DFT results

* Ta3SiN (Cmcm, no. 63): r²SCAN K_0 266 GPa